Computed values

diffusion of the Co self-interstitial along the Σ3 (112)[1-10] symmetric tilt grain boundary in fluorite CoSi2 | RPBE (remark: not checked against measurements; not relaxed in its magnetic state) | point-defect segregation energy from bulk CoSi2 (negative if exothermic): -0.30 eV